Computed values

Calculations on Au2WSiTe5 in R3m with r2SCAN+rVV10 yield a magnetization M of 0.00 Bohr magnetons per atom. Calculations on Cu2Ge2Te3 in P1 with r2SCAN+rVV10 yield a magnetization M of 0.00 Bohr magnetons per atom. With HSE, we obtain for Fe3ReO8 in C2 a calculated energy band gap of 2.20 eV. Calculations on Ti3Mn4AlH in Pmmm with GGA-PBEsol yield a K_0 of 176 GPa. Calculations on Ba3Bi2 in Pnma with r2SCAN+rVV10 yield a mean atomic volume of 45.4 Å³/atom. With r²SCAN, we obtain for Cr8B in Cmcm an E_form of -0.07 eV/atom. With r²SCAN, we obtain for In2IrO5 in P21/c a ρ of 8.94 g/cm3, a formation energy with respect to competing phases of 133 meV/atom, a cohesive energy E_c of 4.65 eV/atom and a DOS(E_F) of 0.24 per eV per atom. With r²SCAN, we obtain for Ti4Fe3Pd4Sn4 in P-43m a ρ of 8.44 g/cm3, a formation energy with respect to competing phases of 101 meV/atom, a cohesive energy E_c of 4.55 eV/atom and a DOS(E_F) of 0.51 per eV per atom.